Calculated properties

Crystal, Space group, Case, observed, Functional, Remark, Result
the reaction Rh(MeCp)* → Rh* + (MeCp)* on Rh(111), -, -, -, optB88-vdW//rev-vdW-DF2, this method puts whole depositions too far uphill, reaction energy (each species adsorbed separately) 0.24 eV
monoclinic Ga1 In1 O4 Zn1, No. 10, "O-H pair (O_{i}–H_{i}), Ga and Zn ordered in rows, charge +1, C1 symmetry, local vibrational mode: the 3rd highest of 4, shared by the defect's O and H", -, RPBE at r2SCAN's lattice, "its lab check passed, but had no case like this", harmonic wavenumber 954 cm-1
the reaction AlCl2* → AlCl* + Cl* on Ru(0001), -, -, -, r2SCAN+rVV10//rev-vdW-DF2, the same calculation in rev-vdW-DF2 missed its lab check, activation barrier from the adsorbed reactant 0.04 eV
P42/nmc Hf0.5Zr0.5O2 containing 6.25 cation% Si and non-compensating O vacancies on 3.12% of the O sublattice, -, "unstressed, disorder represented by a single Hf15Zr15Si2O62 quasirandom cell", -, LDA, the same calculation in r2SCAN+rVV10 missed its lab check, mean static permittivity (at fixed strain) 35.4; lowest principal static permittivity (at fixed strain) 20.2; middle principal static permittivity (at fixed strain) 37.5; highest principal static permittivity (at fixed strain) 48.3
the reaction SiH2OH* → SiHOH* + H* on Mo(110), -, -, -, harmonic transition-state theory on RPBE//rev-vdW-DF2, -, "log10 of the forward rate constant in s⁻¹ (200 °C) 12.8; log10 of the forward rate constant in s⁻¹ (300 °C) 12.9; log10 of the forward rate constant in s⁻¹ (400 °C) 13.0; log10 of the backward rate constant in s⁻¹ (300 °C, per site at unit coverages) 8.7"
the gas-phase reaction Co(acac)3 + HF → CoF(acac)2 + Hacac, -, acac: acetylacetonato, -, r2SCAN-D4//PBE0-D3(BJ), not checked against measurements; the functionals disagree widely; a ground state's spin is unsure, reaction enthalpy at 298 K 108.9 kJ/mol
H-terminated Si(100)-(2×1) (one H per dimer atom), -, "band of the antisymmetric Si-Cl stretch of Cl bonded to Si (one mode per cell) at the reacting site after the step Si-H* + Si(nPr)Cl3 → Si-Si(nPr)Cl2* + HCl, cell covering 1.2 square nanometres", -, PBEsol, the product may have lower forms, harmonic wavenumber 537 cm-1
monoclinic Ga2O3, -, "Ga-site Zn (ZnGa), global-minimum configuration found for each charge state", "Ga2O3 (β, C2/m): defect level above the valence band 0.79 eV (film, for Zn, deep acceptor, Zn on Ga site, Mg-Zn co-doped, optical absorption)", HSE06, its two charges lie on unlike sites or axes; not checked against measurements, transition level above valence band (0/-1) 0.98 eV; pressure coefficient of the transition level's height above the valence band (0/-1) 3 meV/GPa; pressure coefficient of the transition level's depth below the conduction band (0/-1) 43 meV/GPa
β-ZrF4(100), -, "reaction Zr(CH3)3* + F* → Zr vacancy + ZrF(CH3)3(g) at a top Zr atom (originally bonded to 6 F), 1.54 nm² cell", -, ωB97M-V//r2SCAN+rVV10, not checked against measurements, desorption energy of the etch product 2.82 eV
GeH4 adsorbed on single-layer MoS2 without a substrate, -, "adsorbed as the whole molecule, 0.72 per square nanometre", -, r2SCAN+rVV10, -, shortest nonbonded distance from adsorbate Ge to surface S 3.51 Å; largest change in Ge-H bond length on adsorption 0.003 Å
beta-Si3N4, P63/m, "O on N's site next to Si on N's site, in its lowest form at each charge", -, DD-r2SCAN, not checked against measurements, transition level above valence band (-1/-2) 5.07 eV; pressure coefficient of the transition level's height above the valence band (-1/-2) -1 meV/GPa; pressure coefficient of the transition level's depth below the conduction band (-1/-2) 15 meV/GPa
wurtzite ZnO, P63mc, "Co on Zn's site, charge +1, spin 2, about Cs symmetry, nucleus: Co with 4 O at 1.86 to 1.89 Å, part of the defect and with the most spin", -, PBEsol on HSE06 geometries, not checked against measurements; not a gapped ground state in this method, quadrupole coupling eQVzz/h of ⁵⁹Co 36.6 MHz